Computed values

Within r²SCAN, interstitial H near the interface of amorphous SiO2 on amorphous InGaZnO4 (1.5 Å into the amorphous SiO2 from interface 1, bonded to 1 O at charge +1, bonded to 1 In + 1 Zn at charge -1, Fermi level at the VBM of amorphous InGaZnO4, against H2 molecules) (remark: one site in one model; not converged with the cell's size; its depth differs with its charge; not checked against measurements) is found to have a formation energy (charge -1) of 3.47 eV. A complex of a nitrogen atom occupying an oxygen lattice site and the copper interstitial in low quartz (silicon(IV) oxide) (charge +2, spin 1, about C1 symmetry, nucleus: Cu with 1 N at 1.85 Å and 2 O at 1.91 to 2.21 Å, part of the defect, 1.85 Å from the atom with the most spin) was studied in DD-PBE0 on HSE06 geometries, where its net spin on the atom (in its Voronoi cell) equals 0.841 electrons. A complex of a hafnium atom occupying an indium lattice site and a gallium-site vacancy in indium gallium zinc oxide (InGaZnO$_{4}$) (space group P2/m, no. 10) (chemically ordered cations, lowest-energy relaxed structure in each charge state) was studied in HSEsol (remark: not checked against measurements), where its transition level above valence band (-1/-2) equals 1.33 eV, its pressure coefficient of the transition level's height above the valence band (-1/-2) equals -4 meV/GPa and its pressure coefficient of the transition level's depth below the conduction band (-1/-2) equals 27 meV/GPa. Within LAK on r²SCAN geometries, 3C-SiC (F-43m) with Bi on 6.25% of the C sites (3.0×10²¹ cm⁻³) (periodic array of neutral dopants, at the undoped r2SCAN lattice, no spin-orbit coupling) (remark: not checked against measurements; the valence band edge is ill-defined) is found to have a calculated mean energy of the Bi p level in the gap (above the valence band edge) of 0.34 eV, a calculated bottom of the Bi p level in the gap (above the valence band edge) of -0.18 eV, a calculated top of the Bi p level in the gap (above the valence band edge) of 0.83 eV, a filling of the Bi p level in the gap of 100 % and a share on Bi of the Bi p level in the gap of 32 %. Within rev-vdW-DF2, W in place of one Ru atom 3.0 Å below the Ru(10-10) surface is found to have a height of W above the clean surface's top atoms of -2.99 Å, a displacement of W from the lattice site of 0.02 Å, a distance from W to the nearest Ru of 2.65 Å, a Bader charge of W of 0.85 e and a largest displacement of a host atom of 0.03 Å. Within GGA-PBEsol, wurtzite AlN with 25% In on the cation sublattice, the In atoms filling neighboring basal planes in turn (stress-free conditions, Al$_{36}$In$_{12}$N$_{48}$ computational cell, concerted polarization reversal of the whole cell via the layered hexagonal geometry) (remark: not checked against measurements) is found to have a switching barrier of 347.1 meV per formula unit, an energy of the reversed state relative to the start, with the dopants left in place of 0.3 meV per formula unit and a spontaneous polarization (half the charge switched along c) of 131.7 μC/cm². a 4-layer WS$_{2}$ slab in the AbA-BcB-CaC-AcA configuration (stacking written from the bottom layer up, anion sites capitalized) was studied in r²SCAN+rVV10 (remark: not checked against measurements), where its share of the conduction band minimum on layer 1 from the bottom equals 100 %, its share of the conduction band minimum on layer 2 from the bottom equals 0.00 %, its share of the conduction band minimum on layer 3 from the bottom equals 0.00 % and its share of the conduction band minimum on layer 4 from the bottom equals 0.00 %. The reaction Si-C + NH3 → Si-NH2 + H-C of one molecule with one Si-C bond in bridged organosilica glass (SiCOH) with 25% CH$_{2}$ and 75% O bridges (simulated as Si$_{32}$C$_{16}$O$_{48}$H$_{32}$) (one representative site, d(Si–C) = 1.87 Å, attacked Si bound to 2 O + 2 C, leaving C to 2 H + 2 Si, ∠Si–C–X = 108°, 108°, 120°) was studied in PBE0-D3(BJ) on r²SCAN+rVV10 geometries (remark: the glass is a bond-switching model), where its calculated gap of the cell at Γ (before the molecule comes) equals 7.01 eV, its calculated gap of the cell at Γ (with the molecule beside it, before it reacts) equals 7.05 eV, its calculated gap of the cell at Γ (at the transition state) equals 5.24 eV and its calculated gap of the cell at Γ (in the product) equals 6.95 eV. the transfer of one nitrogen atom from adsorbed NH$_{2}$N to the Mo/N-terminated β-Mo$_{2}$N(001) surface to leave adsorbed NH$_{2}$ was studied in harmonic transition-state theory on RPBE//rev-vdW-DF2, where its log10 of the forward rate constant in s⁻¹ (200 °C) equals 11.6, its log10 of the forward rate constant in s⁻¹ (300 °C) equals 11.9, its log10 of the forward rate constant in s⁻¹ (400 °C) equals 12.1 and its log10 of the backward rate constant in s⁻¹ (300 °C, per site at unit coverages) equals -4.3. The etch step Cl2(g) → Cl (held as an anion, near the surface but with no covalent bond to it) + Cl (on the site's own Si and its neighbour Ge), with the surface's Si-Ge parted (the first reaction of Cl2 near the Si-Si back bond of (*Ge)(*GeCl)(*Si)SiCl) on (100)-(2×1) Si$_{0.5}$Ge$_{0.5}$ with one Cl on each dimer atom (1.22 nm^2 surface supercell) was studied in RPBE//r²SCAN+rVV10 (remark: r2SCAN+rVV10 missed its lab check on barriers; another bond may react more easily; one random arrangement of the alloy), where its activation barrier (from the adsorbed state) equals 1.00 eV, its transition-state energy (relative to the separated reactants) equals 1.12 eV, its reverse barrier equals 0.42 eV and its overall barrier (largest rise from any state to a later one) equals 1.12 eV. The reaction Ta(NMe2)5 → Ta(NMe2)4* + NMe2* (Ta(NMe2)5 = pentakis(dimethylamido)tantalum) on pristine W(110) (simulation cell cross-section 1.13 nm²) was studied in r²SCAN+rVV10 (remark: this method missed its lab check on barriers), where its transition-state energy (relative to the separated reactants) equals -2.55 eV. the Sr + Ta system (two neutral atoms in free space) (most stable electronic state found, E = 0 for the dissociated atoms) was studied in scalar-relativistic CCSD(T) (remark: not checked against measurements; lacks spin-orbit coupling, which matters here; less sure, as one determinant describes the pair poorly), where its interaction energy (2.2 Å apart) equals 1.905 eV and its interaction energy (2.4 Å apart) equals 0.931 eV. An O atom (bonded to 4 Zn; 3.45 Å from the defect) at an O vacancy holding one H (charge -1; as H on metal; the missing O was bonded to 1 In and 3 Zn; nearest metals Zn at 1.9 Å, Zn at 2.0 Å, Zn at 2.1 Å, In at 2.1 Å and Zn at 3.0 Å) in amorphous oxide of In and Zn in the atomic ratio 1:3 was studied in HSE06 on r²SCAN geometries (remark: such values missed their lab check; a learned potential made the glass; it may ionize in a larger cell; metals trap two of the electrons, and in HSE06 such forms are almost never as stable as charge +1), where its quadrupole coupling C_Q of ¹⁷O equals 2.42 MHz. the bare Mo(110) surface was studied in r²SCAN on r²SCAN+rVV10 geometries, where its work function equals 4.63 eV. Within r²SCAN, an In atom (bonded to 5 O; 2.66 Å from the defect) at interstitial H (charge +1; as a hydroxyl; nearest metals Zn at 2.4 Å, In at 2.7 Å, In at 2.7 Å, In at 2.7 Å and Ga at 3.4 Å) in amorphous indium gallium zinc oxide with an atomic ratio of In:Ga:Zn = 3:1:2 (remark: such values missed their lab check, which had only other elements; a learned potential made the glass) is found to have a quadrupole coupling C_Q of ¹¹⁵In of -75 MHz and a field-gradient asymmetry η of 0.64. Within DD-PBE0, chlorine substituting for oxygen in amorphous indium gallium zinc oxide (In:Ga:Zn = 2:3:1) (at an O site with original Ga–O bonds of 1.94 and 2.06 Å and In–O bonds of 2.23 and 2.37 Å) (remark: a learned potential made the glass; not checked against measurements; one site in one model) is found to have a reaction energy of filling the O vacancy (negative if favourable) (from ½Cl2, charge 0 when empty and +1 when filled, Fermi level at the conduction band minimum) of -1.46 eV and a reaction energy of filling the O vacancy (negative if favourable) (from ½Cl2, charge +2 when empty and +1 when filled, Fermi level at the conduction band minimum) of -2.23 eV. Within PBEsol + Boltzmann transport with a constant mean free path, tantalum tetratelluride (TaTe$_{4}$) (space group P4/mcc, no. 124) (r2SCAN-relaxed structure) (remark: the same calculation in r2SCAN missed its lab check; without dispersion, so weakly bound layers or chains may lie too far apart; so anisotropic that a polycrystal's value can lie far from the mean) is found to have an ordinary weak-field Hall coefficient at 295 K (negative if electron-like) (field along a) of -6.97 ×10⁻¹⁰ m³/C, an ordinary weak-field Hall coefficient at 295 K (negative if electron-like) (field along c) of -28.2 ×10⁻¹⁰ m³/C and an ordinary weak-field Hall coefficient at 295 K (negative if electron-like) (averaged over directions) of -14.1 ×10⁻¹⁰ m³/C. Within binary-encounter-Bethe (BEB) theory on Hartree-Fock orbitals with an ωB97M-V threshold, gaseous Te(SiMe3)2 (name: bis(trimethylsilyl)tellurium) (remark: not checked against measurements) is found to have a total electron-impact ionization cross section at 50 eV of 28.5 Å², a total electron-impact ionization cross section at 70 eV of 29.2 Å², a total electron-impact ionization cross section at 100 eV of 27.7 Å², a total electron-impact ionization cross section at 200 eV of 21.0 Å², a total electron-impact ionization cross section at 500 eV of 11.9 Å² and a total electron-impact ionization cross section at 1000 eV of 7.14 Å². the gas-phase reaction Al(tfac)3 → Al(tfac)2 + tfac (tfac: trifluoroacetylacetonato) was studied in ωB97M-V//PBE0-D3(BJ) (remark: not checked against measurements; the program warned about an electronic state), where its bond dissociation enthalpy at 298 K equals 465.1 kJ/mol, its Gibbs energy of reaction at 298 K and 1 bar equals 400 kJ/mol, its Gibbs energy of reaction at 500 K and 1 bar equals 352 kJ/mol and its Gibbs energy of reaction at 700 K and 1 bar equals 304 kJ/mol. One NH3 molecule in non-crystalline SiO$_{2}$ with 1 mol of OH per 6 mol of Si (simulation cell Si$_{36}$O$_{75}$H$_{6}$) (at the bottleneck of one simulation cell, within a ring of 11 Si and 11 O, centered 2.04 Å from the nearest atom of the unperturbed glass, shortest contact H···O 2.18 Å) was studied in r²SCAN+rVV10 (remark: not checked against measurements; the glass is a bond-switching model; one of the path's saddles is unconfirmed, so the barrier may be too low; a lower path may be missing), where its barrier to permeation (highest point of the easiest path through the glass, relative to the free gas) equals -0.11 eV, its barrier to diffusion (highest point of the easiest path through the glass, relative to the lowest site) equals 0.73 eV and its zero-point correction to the barrier to permeation equals 0.06 eV. Within ωB97X-D3(BJ), gaseous TiCp(NH2)3⁺ (doublet, rearranged, cation of: triamido(cyclopentadienyl)titanium) is found to have a zero-point energy of 4.480 eV. Within r²SCAN+rVV10, the band of the symmetric C-H stretch of CH3 bonded to N (6 modes per cell) at the reacting site after the step O-H* + Hf(NMe2)4 → O-Hf(NMe2)3* + HNMe2 on Ge(100)-(2×1), with one OH and one H on each dimer, and every OH on the same side of the row (1.3 nm² cell) (remark: the product may have lower forms) is found to have a mean length of the stretching bonds of 1.101 Å and a Cartesian force constant between the bond's two atoms (along the bond) of 27.4 eV/Å². monolayer MoS$_{2}$ with an adsorbed Fe_4 cluster (minimum-energy configuration found, non-reacted with the surface) was studied in HSE06+D3(BJ)//r²SCAN+rVV10 (remark: the same calculation in r2SCAN+rVV10 missed its lab check), where its binding energy per atom against isolated adatoms (positive if bound) equals 0.63 eV and its binding energy per atom against free atoms (positive if bound) equals 1.81 eV. wurtzite AlN doped with 33.3% La on the cation sites ((0001)-oriented film at -1% biaxial strain, single Al$_{32}$La$_{16}$N$_{48}$ special quasirandom structure, monodomain) was studied in r²SCAN+rVV10, where its clamped-ion piezoelectric constant e33 equals -0.77 C/m², its internal-strain part of the piezoelectric constant e33 equals 1.76 C/m² and its clamped-ion elastic constant C33 equals 344 GPa.